- otherwise H-covered GaN(0001), reaction NH2* + H* → NH3(g) (recombinative desorption) at two neighbouring top atoms (Sc-NH2 and Ga-H), H on three top atoms in four, 1.05 nm² cell: ωB97M-V//r2SCAN+rVV10 (remark: r2SCAN+rVV10 missed its lab check on barriers; the surface rearranged as it relaxed) activation barrier 2.52 eV, reverse barrier height with respect to the products in their adsorbed state 0.80 eV, overall energy barrier including desorption (largest rise from any state to a later one) 3.34 eV
- α-Al2O3 [R-3c, no. 167], vacancy–Ge complex (V(O)–Ge(Al)), charge -2, spin 1/2, about C1 symmetry, nucleus: O with 4 Al at 1.84 to 2.19 Å, 3.3 Å from the atom with the most spin: HSE06 ¹⁷O A-tensor eigenvalue of smallest magnitude -38.2 MHz, ¹⁷O A-tensor eigenvalue of intermediate magnitude -38.3 MHz, largest-magnitude principal value of the ¹⁷O hyperfine tensor -51.6 MHz, core-polarisation term of the isotropic ¹⁷O HFCC 2.85 MHz
- β-Ga2O3 (C2/m) with Ti on 2.5% of the Ga sites (9.5×10²⁰ cm⁻³), periodic array of neutral dopants, site beside 6 O, at the undoped r2SCAN lattice, no spin-orbit coupling: LAK on r2SCAN geometries (remark: not checked against measurements; dopant states pin the Fermi level, so the carrier count is an estimate) M_tot per dopant 0.93 μB, local spin moment m_Ti 0.82 μB, magnetic moment μ_NN on the neighbors of Ti -0.03 μB
- gas-phase reaction ZnCp2 + H2O → ZnCp(OH) + CpH: transition-state theory on ωB97M(2)//PBE0-D3(BJ) (remark: not checked against measurements; the barrier from the reactants' complex may be much higher) log10(k′/s⁻¹), with k′ the pseudo-first-order rate constant at 100 Pa co-reactant and 200 °C -1.6, log10(k′/s⁻¹), with k′ the pseudo-first-order rate constant at 100 Pa co-reactant and 300 °C -1.0, log10(k′/s⁻¹), with k′ the pseudo-first-order rate constant at 100 Pa co-reactant and 400 °C -0.5
- α-cristobalite SiO2(101) surface with a single-silanol density of 4.9 nm⁻², reaction O-Zr(NEtMe)3* + NH3 → O-Zr(NH2)(NEtMe)2* + HNEtMe (co-reactant's ligand exchange; following O-H* + Zr(NEtMe)4 → O-Zr(NEtMe)3* + HNEtMe; the grafted Zr is bonded to one O and one OH of the surface), 1.63 nm² supercell: r2SCAN+rVV10 (remark: not checked against measurements) adsorption energy before reaction (negative if bound) -0.81 eV, E(separated products) − E(separated reactants) 0.61 eV, reaction energy from separated reactants to separated products, best site found -0.04 eV, reaction energy ΔE, separated reactants → adsorbed products (before desorption) -0.30 eV, desorption energy E_des (gaseous product) 0.90 eV
- rutile TiO2 with 1 Zr for Ti in 8 formula units, (110) film at 0% biaxial strain, space group C2/m: LDA (remark: not checked against measurements; for one orientation of the dopants) strain energy with respect to the stress-free structure 0.0 meV per formula unit, mean in-plane stress σ_∥ (tension positive) 0.0 GPa
- Cu [Fm-3m, no. 225], Ca on Cu's site at the coherent twin boundary on (111): PBEsol on r2SCAN geometries (remark: not checked against measurements) E_seg at the site nearest the fault plane, negative for binding -0.036 eV
- a-SiCN:H (39 at.% H, Si36N22C28H54), reaction Si-CH3 + H2O → Si-OH + CH4 of one molecule with one Si-CH3 bond, for one typical 1.87 Å bond joining the target Si (neighbors: 1 H, 3 C) to the leaving C (neighbors: 3 H, 1 Si, angles to this bond 105°, 113° and 114°): r2SCAN on r2SCAN+rVV10 geometries (remark: the same calculation in r2SCAN+rVV10 missed its lab check on reaction energies; the glass is a bond-switching model) overall reaction energy from the separated molecule and glass to the reacted glass and gaseous by-product (negative if exothermic) -1.34 eV